{"formula": "Sr8Ca7PdO16", "sg": "Cmcm, #63", "xc": "r²SCAN", "bulk modulus B [GPa]": 98}
{"formula": "Ca15Sc(AsO3)(SeO3)15", "sg": "P1, #1", "xc": "r2SCANh", "density [g/cm3]": 3.98, "decomposition energy (negative if stable) [meV/atom]": 19}
{"formula": "HgZnSe2", "sg": "Pna21, #33", "xc": "r2SCAN+rVV10", "ionisation energy of a hydrogen-like donor [meV]": 3.6, "donor Bohr radius [Å]": 139.4, "static relative permittivity εr screening a point charge": 14.5}
{"formula": "TiTa2B6", "sg": "R-3m", "xc": "r²SCAN", "magnetic moment per atom [μB per atom]": 0.0}
{"formula": "VS2", "sg": "P63/mmc", "xc": "r2SCAN+rVV10", "remark": "the magnetic order is undecided", "site magnetic moment (max.) [μB]": 0.90, "magnetization [T]": 0.21, "abs(P(EF)) [%]": 29, "ferromagnetic stabilization energy relative to the lowest competing magnetic order [meV per magnetic atom]": 0.0}
{"formula": "Re3CO", "sg": "P-3m1, #164", "xc": "r²SCAN", "calculated band gap [eV]": 0.0}
{"formula": "GeAs (201) surface", "sg": "C2/m, #12", "xc": "r²SCAN", "IP [eV]": 5.5}
{"formula": "Ga4AlN5", "sg": "I-4", "xc": "r2SCAN+rVV10", "calculated band gap [eV]": 2.7, "observed": "Al0.2Ga0.8N (alloy, P63mc): optical gap = 3.88 eV (film, n-type, on sapphire, from transmission cut-off near 320 nm, nominal composition, optical transmission)"}
{"formula": "CuCrO2 (10-10) surface", "sg": "P63/mmc, #194", "xc": "r2SCAN+U", "IP [eV]": 5.2}
{"formula": "Sr4Zn2Sb2S3", "sg": "P-3m1", "xc": "r2SCAN+rVV10", "density [g/cm3]": 4.58, "atomization energy per atom [eV/atom]": 3.97}
{"formula": "MgZrF6", "sg": "Fm-3m", "xc": "HSEsol", "calculated minimum direct band gap [eV]": 9.29, "density [g/cm3]": 3.05, "decomposition energy (negative if stable) [meV/atom]": -18}
{"formula": "MgZnAl4O8", "sg": "R-3m, #166", "case": "gap: G0W0, wavelength: 193, thickness: 500", "xc": "r2SCAN with independent particles and G0W0's gap, at long wavelengths", "independent-particle refractive index in the long-wavelength limit": 1.65, "IPA birefringence Δn(0) in the static limit": 0.000}
{"formula": "Pd5Ge3 (11-1) surface", "sg": "C2/c, #15", "xc": "r²SCAN", "remark": "perhaps lowered by a distortion", "surface energy γ [J/m^2]": 1.1}
{"formula": "Ge2AsTe3", "sg": "Immm", "case": "(110) surface", "xc": "r2SCAN+rVV10", "workfunction [eV]": 4.4}
{"formula": "SrAgSF (103) surface", "sg": "P4/nmm, #129", "xc": "r2SCAN+rVV10", "surface energy γ [J/m^2]": 0.9}
{"formula": "K2CN2", "sg": "C2/m, #12", "xc": "r2SCAN+rVV10", "bulk modulus B [GPa]": 37}
{"formula": "SrV11As8O35", "sg": "P4, #75", "case": "neutral As vacancy", "xc": "r2SCAN+U", "ΔM_tot per vacancy [μB]": 1}
{"formula": "Mg2AsN3", "sg": "Cmc21, #36", "xc": "r²SCAN", "calculated band gap [eV]": 3.3}
{"formula": "BaTiO3", "sg": "Pnma, #62", "xc": "HSE06", "calculated band gap [eV]": 4.4, "observed": "BaTiO3 (P4mm): band gap = 3.3 eV (n-type)"}
{"formula": "AsTe3", "sg": "R-3m", "xc": "r2SCAN+rVV10", "formation energy [eV/atom]": 0.1}
{"formula": "YCuAs2", "sg": "P4/nmm, #129", "xc": "r2SCAN+rVV10", "formation energy [eV/atom]": -1.0}
{"formula": "LiCaZnAlO4", "sg": "I-4", "xc": "r²SCAN", "shear modulus of elasticity [GPa]": 43, "Young modulus [GPa]": 112}
{"formula": "Ca3PbO (30-31) surface", "sg": "P63/mmc, #194", "xc": "r²SCAN", "remark": "perhaps lowered by a distortion", "surface energy γ [J/m^2]": 0.9}
{"formula": "Pd4Pb", "sg": "R-3m, #166", "xc": "r²SCAN", "formation energy [eV/atom]": -0.2}